According to DFT (r2SCAN), PtAu3 (P4/mmm) (remark: without LO-TO splitting) has a maximum zone-center phonon frequency (no LO-TO splitting) of 159 1/cm.
According to DFT (r2SCAN), LaNiSiN (P4/nmm) (remark: without LO-TO splitting) has a maximum zone-center phonon frequency (no LO-TO splitting) of 739 1/cm.